First-principles data

Compound & Space group & Method & Formation energy [eV/atom] \\
\hline
HfTi2SiO8 & Pm & DFT (PBEsol) & -3.1 \\